DFT results

Rh<sub>5</sub>TiZr<sub>2</sub> (space group Pbam, #55) by r²SCAN -> mean Bader effective charge Q<sub>B</sub> of Zr 1.70 e, mean Bader effective charge Q<sub>B</sub> of Ti 1.52 e, mean Bader effective charge Q<sub>B</sub> of Rh -0.98 e
Ba<sub>5</sub>F<sub>2</sub>N<sub>4</sub>Ta (space group Amm2, #38) by r²SCAN -> mean Bader effective charge Q<sub>B</sub> of Ba 1.36 e, mean Bader effective charge Q<sub>B</sub> of Ta 2.35 e, mean Bader effective charge Q<sub>B</sub> of N -1.77 e, mean Bader effective charge Q<sub>B</sub> of F -0.88 e
CuLa<sub>2</sub>MnS<sub>5</sub> (space group Cmc2<sub>1</sub>, #36) by r²SCAN -> mean Bader effective charge Q<sub>B</sub> of La 1.92 e, mean Bader effective charge Q<sub>B</sub> of Cu 0.57 e, mean Bader effective charge Q<sub>B</sub> of Mn 1.31 e, mean Bader effective charge Q<sub>B</sub> of S -1.14 e
Sc<sub>8</sub>Te<sub>3</sub> (space group C2/m, #12) by r²SCAN -> mean Bader effective charge Q<sub>B</sub> of Sc 0.69 e, mean Bader effective charge Q<sub>B</sub> of Te -1.80 e
C<sub>9</sub>H<sub>15</sub>N<sub>9</sub>OZn (space group Cc, #9) by r2SCAN+rVV10 -> mean Bader effective charge Q<sub>B</sub> of Zn 1.31 e, mean Bader effective charge Q<sub>B</sub> of C 0.48 e, mean Bader effective charge Q<sub>B</sub> of O -1.27 e, mean Bader effective charge Q<sub>B</sub> of N -0.57 e, mean Bader effective charge Q<sub>B</sub> of H 0.05 e
CSY<sub>2</sub> (space group P6<sub>3</sub>/mmc, #194) by r²SCAN -> mean Bader effective charge Q<sub>B</sub> of Y 1.88 e, mean Bader effective charge Q<sub>B</sub> of C -2.29 e, mean Bader effective charge Q<sub>B</sub> of S -1.46 e
Gd2W2O9 (space group P-1) by r²SCAN -> mean Bader effective charge Q<sub>B</sub> of Gd 2.26 e, mean Bader effective charge Q<sub>B</sub> of W 3.07 e, mean Bader effective charge Q<sub>B</sub> of O -1.19 e
CaLa2S4 (space group Pnma) by r2SCAN+rVV10 -> mean Bader effective charge Q<sub>B</sub> of Ca 1.56 e, mean Bader effective charge Q<sub>B</sub> of La 1.92 e, mean Bader effective charge Q<sub>B</sub> of S -1.35 e
Bi<sub>2</sub>CHf<sub>3</sub> (space group Immm, #71) by r2SCAN+rVV10 -> mean Bader effective charge Q<sub>B</sub> of Hf 1.30 e, mean Bader effective charge Q<sub>B</sub> of C -2.28 e, mean Bader effective charge Q<sub>B</sub> of Bi -0.81 e
Br<sub>2</sub>ClPZn<sub>3</sub> (space group Pm, #6) by r2SCAN+rVV10 -> mean Bader effective charge Q<sub>B</sub> of Zn 0.86 e, mean Bader effective charge Q<sub>B</sub> of P -0.86 e, mean Bader effective charge Q<sub>B</sub> of Br -0.55 e, mean Bader effective charge Q<sub>B</sub> of Cl -0.61 e
Ag<sub>5</sub>Al<sub>4</sub> (space group P-1, #2) by r²SCAN -> mean Bader effective charge Q<sub>B</sub> of Ag -0.57 e, mean Bader effective charge Q<sub>B</sub> of Al 0.71 e
PdSrTe<sub>3</sub>Zr (space group P2<sub>1</sub>/m, #11) by r2SCAN+rVV10 -> mean Bader effective charge Q<sub>B</sub> of Sr 1.45 e, mean Bader effective charge Q<sub>B</sub> of Pd -0.39 e, mean Bader effective charge Q<sub>B</sub> of Zr 1.75 e, mean Bader effective charge Q<sub>B</sub> of Te -0.94 e
Al<sub>5</sub>CuPdSr (space group Imm2, #44) by r²SCAN -> mean Bader effective charge Q<sub>B</sub> of Sr 1.35 e, mean Bader effective charge Q<sub>B</sub> of Pd -3.52 e, mean Bader effective charge Q<sub>B</sub> of Cu -2.71 e, mean Bader effective charge Q<sub>B</sub> of Al 0.98 e
Ba<sub>2</sub>CuO<sub>6</sub>Te (space group I4/mmm, #139) by r2SCAN+U -> mean Bader effective charge Q<sub>B</sub> of Ba 1.60 e, mean Bader effective charge Q<sub>B</sub> of Cu 1.30 e, mean Bader effective charge Q<sub>B</sub> of Te 3.37 e, mean Bader effective charge Q<sub>B</sub> of O -1.31 e
Ag<sub>5</sub>Ba<sub>6</sub>Ge (space group Immm, #71) by r²SCAN -> mean Bader effective charge Q<sub>B</sub> of Ba 1.15 e, mean Bader effective charge Q<sub>B</sub> of Ag -1.04 e, mean Bader effective charge Q<sub>B</sub> of Ge -1.72 e
orthorhombic CV<sub>2</sub> by r²SCAN -> mean Bader effective charge Q<sub>B</sub> of V 0.99 e, mean Bader effective charge Q<sub>B</sub> of C -1.98 e
Ba2SnTe5 (space group Pnma) by r2SCAN+rVV10 -> mean Bader effective charge Q<sub>B</sub> of Ba 1.41 e, mean Bader effective charge Q<sub>B</sub> of Sn 0.76 e, mean Bader effective charge Q<sub>B</sub> of Te -0.71 e
Cs2AgU3Se8 (space group Cm) by r2SCAN+rVV10 -> mean Bader effective charge Q<sub>B</sub> of Cs 0.82 e, mean Bader effective charge Q<sub>B</sub> of Ag 0.39 e, mean Bader effective charge Q<sub>B</sub> of U 1.99 e, mean Bader effective charge Q<sub>B</sub> of Se -1.00 e
Ag<sub>2</sub>Sb (space group C2/m, #12) by r²SCAN -> mean Bader effective charge Q<sub>B</sub> of Ag 0.01 e, mean Bader effective charge Q<sub>B</sub> of Sb -0.03 e
Mg2ZnCrN4 (space group I-42m) by r²SCAN -> mean Bader effective charge Q<sub>B</sub> of Mg 1.70 e, mean Bader effective charge Q<sub>B</sub> of Zn 1.11 e, mean Bader effective charge Q<sub>B</sub> of Cr 1.87 e, mean Bader effective charge Q<sub>B</sub> of N -1.60 e
FeGaMnZn (space group I-4m2, #119) by r²SCAN -> mean Bader effective charge Q<sub>B</sub> of Mn 0.38 e, mean Bader effective charge Q<sub>B</sub> of Fe -0.01 e, mean Bader effective charge Q<sub>B</sub> of Zn -0.15 e, mean Bader effective charge Q<sub>B</sub> of Ga -0.21 e
Fe2CoAl (space group F-43m) by r²SCAN -> mean Bader effective charge Q<sub>B</sub> of Fe -0.33 e, mean Bader effective charge Q<sub>B</sub> of Co -1.09 e, mean Bader effective charge Q<sub>B</sub> of Al 1.74 e
Cr<sub>6</sub>S<sub>8</sub>Sr (space group R-3, #148) by r²SCAN -> mean Bader effective charge Q<sub>B</sub> of Sr 1.61 e, mean Bader effective charge Q<sub>B</sub> of Cr 1.19 e, mean Bader effective charge Q<sub>B</sub> of S -1.09 e
AuBr<sub>2</sub>Tl (space group C2/m, #12) by r2SCAN+rVV10 -> mean Bader effective charge Q<sub>B</sub> of Tl 0.68 e, mean Bader effective charge Q<sub>B</sub> of Au 0.20 e, mean Bader effective charge Q<sub>B</sub> of Br -0.44 e